Computed values

Compound; Case; Functional; Remark; Adsorption energy, defined as E(adsorbate/surface) − E(surface) − E(free adsorbate) [eV]
SnBr4/α-cristobalite SiO2(101), single-silanol density 4.9 nm⁻²; undissociated, 0.61 molecules/nm²; HSE06-D3//r2SCAN+rVV10; the same calculation in r2SCAN+rVV10 missed its lab check; -0.70